EuCrO2 (space group P4/mmm, #123) by r²SCAN -> density 7.53 g/cm³, energy above competing phases 55 meV/atom, cohesive energy 5.42 eV/atom, states at Fermi level 0.92 per eV per atom
RbLiSi2O5 (space group P21/c, #14) by r²SCAN -> density 3.09 g/cm³, energy above competing phases 13 meV/atom, cohesive energy 5.67 eV/atom
Cr2HF7 (space group I41md, #109) by r2SCAN+U -> density 3.00 g/cm³, energy above competing phases 40 meV/atom
Sr2Ti3O8 (space group C2/m, #12) by r²SCAN -> density 4.29 g/cm³, energy above competing phases 46 meV/atom, cohesive energy 6.48 eV/atom
stannite-type Cu2CdSiTe4 by r2SCAN+rVV10 -> density 5.86 g/cm³, energy above competing phases 6 meV/atom, cohesive energy 3.26 eV/atom [measured: density = 5.86 g/cm³ (stannite, 300 K, X-ray)]
AlSbO4 (space group Cmmm) by r²SCAN -> density 5.77 g/cm³, energy above competing phases 7 meV/atom, cohesive energy 5.22 eV/atom
CuAu-type copper indium sulfide by GGA-PBE -> density 4.61 g/cm³, energy above competing phases -71 meV/atom, cohesive energy 3.48 eV/atom, states at Fermi level 0.005 per eV per atom [measured: CuInS2 (chalcopyrite, I-42d): density = 4.74 g/cm³ (298 K)]
LiScSe2 (space group P2/m, #10) by r2SCAN+rVV10 -> density 4.31 g/cm³, energy above competing phases 27 meV/atom, cohesive energy 4.62 eV/atom
ZrTiBe4 (space group F-43m, #216), non-spin-polarized by r²SCAN -> density 4.04 g/cm³, cohesive energy 4.39 eV/atom, states at Fermi level 0.97 per eV per atom
LiBaN (space group Pnma, #62) by r²SCAN -> density 4.72 g/cm³, cohesive energy 3.32 eV/atom
Zr6RuTe2 (space group P-62m, #189) by GGA-PBE -> density 7.66 g/cm³, energy above competing phases -1 meV/atom, cohesive energy 6.01 eV/atom, states at Fermi level 0.75 per eV per atom
Cu2TeS3 (space group P31m, #157) by r2SCAN+rVV10 -> density 4.12 g/cm³, cohesive energy 3.41 eV/atom
MgIn2Zr2S8 (space group Imm2) by r²SCAN -> density 3.77 g/cm³, cohesive energy 4.54 eV/atom
A15 V3Sn, non-spin-polarized by r²SCAN -> density 7.50 g/cm³, cohesive energy 4.42 eV/atom, states at Fermi level 1.425 per eV per atom
ThV2O6 (space group I4/mmm, #139) by r2SCAN+rVV10 -> density 6.38 g/cm³, energy above competing phases 217 meV/atom, cohesive energy 6.69 eV/atom
AgGa2S3I (space group Cm) by r2SCAN+rVV10 -> density 4.62 g/cm³, energy above competing phases 24 meV/atom, cohesive energy 3.48 eV/atom